First-principles data

- Ac2MnO2Se2 [P-1]: DSH computed largest eigenvalue gap in the neighborhood of the Fermi level 3.524 eV, computed energy of the lowest unoccupied state relative to the highest occupied state 3.524 eV, largest local spin magnetic moment μ_spin 4.375 Bohr magnetons
- Cd2SnO4 [C2/m, No. 12]: r2SCAN meta-GGA formation enthalpy -1.46 eV atom⁻¹
- CaPdNiAl5(010) surface [Imm2, No. 44], d_slab = 10.9 Å: DFT (PBEsol) E_surf 1.45 J/m^2
- SiC [P3m1, No. 156], nickel replacing silicon (Ni_Si) (site 5 of 5), 1 of 35 replaced: HSE06 hybrid DFT (remark: doubtful) computed largest eigenvalue gap in the neighborhood of the Fermi level 1.137 eV; vs experimental value: undoped SiC (6H, P63mc): band gap = 2.86 eV (298 K, indirect)
- Mg2Cd3SeTe4 [R3m]: MACE-MPA-0 (machine-learned potential) average volume per atom 34.5 Å3/atom
- Sr2MgAu4Ge3 [P-4m2, No. 115], neutral oxygen interstitial defect (O_i), simulation box of 30 atoms: HSE06 hybrid DFT near-Fermi-level density of states (DOS, window half-width ≈ 0.4 eV) 0.315 states/eV per atom
- ZrSc3N4 [Pm-3m, No. 221], phosphorus replacing nitrogen (P_N) (next to 6 Sc), 1 of 16 replaced: r2SCAN meta-GGA near-Fermi-level density of states (DOS, window half-width ≈ 0.4 eV) 0.154 states/eV per atom
- TiB [Pnma], O substituting for B, 1 in 16: DFT (PBEsol) ΔE_sub -1.47 eV
- NbW2 [P-3m1]: HSE06 hybrid DFT near-Fermi-level density of states (DOS, window half-width ≈ 0.4 eV) 0.406 states/eV per atom
- In2TeSe [R-3m]: PET-MAD-S 1.6 (machine-learned potential) modulus of rigidity (Hill average) 18.10 GPa, Young's modulus (Voigt–Reuss–Hill average) 47.94 GPa, C11 68.98 GPa, C12 33.35 GPa, C13 34.71 GPa, C33 66.64 GPa
- BaLa5Sb6(010) surface [C2/m, No. 12], d_slab = 20.8 Å: HSEsol computed band-gap energy 0.00 eV
- MnPt2Sn4(0001) surface [R-3m, No. 166], d_slab = 9.1 Å: r2SCAN meta-GGA E_surf 0.60 J/m^2